Simulation summary

## gamma-Ni (111) surface, thickness t = 4.0 Å
DFT-PBEsol results
density of states N(E) averaged over approximately EF ± 0.2 eV: 1.889 states/eV per atom
spin polarisation of the electronic states near the Fermi level: -81.36 %
maximum atom-resolved spin moment: 0.730 μ_B

## Hg2GeO4 [Fddd, #70], two-dimensional (2D) nanosheet, layer count 1
DFT (LDA) results
remark: doubtful: it relaxed to a cell whose proportions differ from the given one's by over 8%
cleavage energy Ecl: 1.08 J m⁻²